Calculated properties

Compound & Symmetry & Theory & D(EF) [per eV per atom] \\
\hline
Sr₄Au₃Zn & Pmm2, #25 & r2SCAN & 0.55 \\
Sr₃Zn₂In & Cmmm, #65 & r2SCAN & 0.65 \\
La₈RuRh₂ & C2/m, #12 & r2SCAN & 0.96 \\
Ag₄CuTe₃Se₈ & C2/m, #12 & r2SCAN & 0.50 \\